crystal, space group, theory, remark, ω_max(Γ) [cm-1]
cubic Cu2CoSn, "F-43m, no. 216", SevenNet-0 (machine-learned potential), without LO-TO splitting, 185
tetragonal SrY4Ag5, "P4/mmm, no. 123", r2SCAN, without LO-TO splitting, 152
Ru3Ag2Mn7, P3m1, SevenNet-0 (machine-learned potential), without LO-TO splitting, 423
hexagonal SrCuSn, "P63/mmc, no. 194", r2SCAN, without LO-TO splitting, 203
tetragonal MnFe2Pt2Pd5, "P4/mmm, no. 123", MACE-MPA-0 (machine-learned potential), without LO-TO splitting, 236
Ni2CuAl, P2/m, EAM (force field), doubtful: it relaxed to a cell whose proportions differ from the given one's by over 8%; without LO-TO splitting, 347
cubic Ag2MnI6, "Fm-3m, no. 225", PBEsol, without LO-TO splitting, 225
Cd2LaPt, Cmcm, PET-MAD-S 1.6 (machine-learned potential), without LO-TO splitting, 134